Computed values

When dissolved Cu in Mo2N (I41/amd) (rich limits set by the pure elements or spontaneous vacancies, ignoring other compounds) is calculated with r2SCAN (remark: this method missed its lab check; the host's order may not be its lowest; the perfect host can distort, which makes this less sure; may not be converged with the cell's size; this route is in doubt), the equilibrium E_a for Mo-vacancy-assisted diffusion from the ground-state site, Mo-rich is 2.92 eV and the Q (V_Mo mechanism, equilibrium, N-rich, from the most stable site) is 2.90 eV.
We ran PBEsol on r²SCAN geometries on dissolved Co in MoN (Pnma) (rich limits set by the pure elements or spontaneous vacancies, ignoring other compounds) (remark: the same calculation in r2SCAN missed its lab check; the perfect host can distort, which makes this less sure; this route is in doubt) and found that its equilibrium E_a for Mo-vacancy-assisted diffusion from the ground-state site, Mo-rich is 3.42 eV and its Q (V_Mo mechanism, equilibrium, N-rich, from the most stable site) is 2.35 eV.
When dissolved Cu in MoP (P-6m2) (rich limits set by the pure elements or spontaneous vacancies, ignoring other compounds) is calculated with optB86b-vdW on r²SCAN geometries (remark: the same calculation in r2SCAN missed its lab check; this route is in doubt), the equilibrium E_a for Mo-vacancy-assisted diffusion from the ground-state site, Mo-rich is 7.04 eV and the Q (V_Mo mechanism, equilibrium, P-rich, from the most stable site) is 4.47 eV.
We ran r2SCAN on dissolved Cu in moly disilicide (No. 139) (element-rich limits at μ_i = μ_i(pure element) or where a vacancy formation energy reaches zero, other compounds neglected) (remark: this method missed its lab check; may not be converged with the cell's size; this route is in doubt) and found that its equilibrium E_a for Mo-vacancy-assisted diffusion from the ground-state site, Mo-rich is 12.77 eV, its Q (V_Si mechanism, equilibrium, Mo-rich, from the most stable site) is 2.75 eV, its Q (V_Mo mechanism, equilibrium, Si-rich, from the most stable site) is 9.24 eV and its equilibrium E_a for Si-vacancy-assisted diffusion from the ground-state site, Si-rich is 3.45 eV.
When dissolved Cu in molybdenum monocarbide (No. 187) (element-rich limits at μ_i = μ_i(pure element) or where a vacancy formation energy reaches zero, other compounds neglected) is calculated with PBEsol on r²SCAN geometries (remark: the same calculation in r2SCAN missed its lab check), the equilibrium E_a for Mo-vacancy-assisted diffusion from the ground-state site, Mo-rich is 8.72 eV, the Q (V_C mechanism, equilibrium, Mo-rich, from the most stable site) is 4.14 eV, the Q (V_Mo mechanism, equilibrium, C-rich, from the most stable site) is 8.27 eV and the equilibrium E_a for C-vacancy-assisted diffusion from the ground-state site, C-rich is 5.49 eV.